Formula, Space group, Method, Calculated bandgap [eV]
ordered Ta0.5Nb0.5N, Pmc2_1, hybrid DFT (HSE06), 0.0
In3Ga2P2As3, R3m, hybrid DFT (HSE06), 0.7